GaInAsBi in P3m1, No. 156 was studied in SCAN (remark: doubtful: it includes the strain energy of another functional's geometry), where its ΔHf equals -0.15 eV/atom.